crystal & space group & theory & formation enthalpy [eV per atom] \\
\hline
NiZn$_2$Na$_3$F$_9$ & P$\bar{3}$m1 & r2SCAN+U & -2.65 \\